First-principles data

Calculations on SnPb₃Te₃S (Cm) with DFT-HSE06 yield a theoretical electronic band gap of 0.93 eV.

With DFT-r2SCAN, we obtain for a neutral missing Mg atom in Zn₂Au₄LaMg (R3̄m) (32-atom simulation cell, with respect to the elemental phases) (remark: doubtful) an energy of formation of 1.31 eV.

With DFT-PBEsol, we obtain for a neutral Cu-on-Al antisite (next to 4 Al, 6 Cu and 2 Zr) in ZrCu7Al5 (C2) (26-atom cell) a DOS near EF (about ±0.4 eV) of 0.366 states/eV per atom.

With DFT-r2SCAN, we obtain for the (110) surface of La3CuO6 (P2/m) (6.3 Å film) a surface energy γ of 0.78 J/m2.

With DFT-HSE06, we obtain for a thin film exposing the (110) face of Zr₃Se (film thickness ~8 Å) a theoretical electronic band gap of 0.00 eV.

With DFT-HSE06, we obtain for a thin film exposing the (110) face of WTa₂ (~9 Å thick ({611} of the parent cubic lattice), outermost W replaced by Mn) a theoretical electronic band gap of 0.00 eV.

Calculations on Hg₄Cd₂SeS₅ (P1) with Stillinger-Weber (force field) yield a mean atomic volume of 25.5 Å³ per atom.

With DD-PBE0, we obtain for a neutral Se vacancy (site 1 of 2) in Pb7Se4Te3 (Immm) (28-atom cell) a theoretical HOMO-LUMO energy gap ΔEHL of 0.000 eV.

Calculations on Al₂Ag₂S₃Te (C2) with GW (G₀W₀@HSE06) yield a theoretical electronic band gap of 3.01 eV.

Calculations on a thin film exposing the (112̄0) face of RhKF₆ (t ≈ 8 Å, outermost F atoms replaced with Br) with DFT-r2SCAN yield an ionization energy of 6.23 eV.

With DFT-r2SCAN, we obtain for the (110) surface of Co4PtNi4 (I4/mmm) (21.2 Å film) (remark: doubtful: the run may have ended in a false, metastable or unconverged electronic or spin state) an E_vac − EF of 4.79 eV.

Calculations on Sn₃Rh₄Y₂Mg₂Si (Cm) with PET-OMat-S (machine-learned potential) yield a GH of 44.75 GPa, a Hill-averaged Young's modulus of 116.0 GPa, a Γ-point frequency of the computational cell's topmost phonon branch of 336.6 1/cm, a mixing energy relative to MgYRh₂Sn₂ and MgYRh₂Si₂ in the P3̄m1 structure of 0.909 meV atom⁻¹, a ν (Hill average) of 0.297 and a vL (polycrystal) of 4.620 km/s.